Simulation summary

Q: What does r2SCAN meta-GGA give for Ag4Al5 (C2/m)?
A: The average volume of silver atoms by Bader partitioning is 20.3 Å³ and the average volume of aluminum atoms by Bader partitioning is 13.4 Å³.

Task: estimate the r2SCAN meta-GGA result for orthorhombic RhTaV2 (#40).
Answer: average volume of tantalum atoms by Bader partitioning 15.5 Å³, average volume of vanadium atoms by Bader partitioning 11.2 Å³ and average volume of rhodium atoms by Bader partitioning 20.7 Å³

Q: What does r2SCAN meta-GGA give for tetragonal In4La3Sc (#123)?
A: The average volume of lanthanum atoms by Bader partitioning is 26.1 Å³, the average volume of scandium atoms by Bader partitioning is 14.0 Å³ and the average volume of indium atoms by Bader partitioning is 34.2 Å³.

Q: What does r2SCAN meta-GGA give for orthorhombic Mo13Ta3 (#38)?
A: The average volume of tantalum atoms by Bader partitioning is 14.9 Å³ and the average volume of molybdenum atoms by Bader partitioning is 16.3 Å³.

Task: estimate the r2SCAN meta-GGA result for hexagonal Cd2Ho (#191).
Answer: average volume of holmium atoms by Bader partitioning 19.0 Å³ and average volume of cadmium atoms by Bader partitioning 26.1 Å³

Q: What does r2SCAN meta-GGA give for monoclinic Ca2Cu3Zn2 (#12)?
A: The average volume of calcium atoms by Bader partitioning is 15.1 Å³, the average volume of copper atoms by Bader partitioning is 20.4 Å³ and the average volume of zinc atoms by Bader partitioning is 19.6 Å³.

Q: What does r2SCAN+rVV10 give for monoclinic AcBi2Te6Tl3 (#12)?
A: The average volume of thallium atoms by Bader partitioning is 32.3 Å³, the average volume of bismuth atoms by Bader partitioning is 27.2 Å³, the average volume of actinium atoms by Bader partitioning is 27.7 Å³ and the average volume of tellurium atoms by Bader partitioning is 43.0 Å³.

Task: estimate the r2SCAN meta-GGA result for hexagonal Ag2Sr (#191).
Answer: average volume of strontium atoms by Bader partitioning 20.6 Å³ and average volume of silver atoms by Bader partitioning 29.6 Å³

Q: What does r2SCAN+rVV10 give for hexagonal lead selenide (#194)?
A: The average volume of lead atoms by Bader partitioning is 26.6 Å³ and the average volume of selenium atoms by Bader partitioning is 31.4 Å³.

Q: What does r2SCAN+rVV10 give for C14H19N (P-1)?
A: The average volume of carbon atoms by Bader partitioning is 8.9 Å³, the average volume of hydrogen atoms by Bader partitioning is 6.4 Å³ and the average volume of nitrogen atoms by Bader partitioning is 12.3 Å³.

Q: What does r2SCAN meta-GGA give for hexagonal Ir3Ni (#187)?
A: The average volume of nickel atoms by Bader partitioning is 10.3 Å³ and the average volume of iridium atoms by Bader partitioning is 14.6 Å³.

Task: estimate the r2SCAN meta-GGA result for LiSbSeS (Cc).
Answer: average volume of lithium atoms by Bader partitioning 4.3 Å³, average volume of antimony atoms by Bader partitioning 22.5 Å³, average volume of selenium atoms by Bader partitioning 31.7 Å³ and average volume of sulfur atoms by Bader partitioning 35.0 Å³